Simulation summary

crystal	space group	system	method	remark	result
SnSb2Se2Te2	R-3m	-	PET-OMat-S (machine-learned potential)	without LO-TO splitting	highest-frequency Γ mode without LO–TO splitting 169 1/cm
NaNbSe2	P63/mmc, no. 194	+1.2% (0001) biaxial strain	DFT-PBEsol	without LO-TO splitting	highest-frequency Γ mode without LO–TO splitting 310 1/cm
AgGaSeTe	Cc, no. 9	+2.4% (001) biaxial strain	DFT-PBEsol	-	distance from selenium to the furthest atom in its first coordination sphere 2.632 Å; ε_⊥ (normal to the (001) plane) -3.457 %
Mg7PbSe6Te2	Amm2, no. 38	+2.4% uniaxial strain parallel to [001]	HSE06@PBE	-	calculated E_g^dir 2.592 eV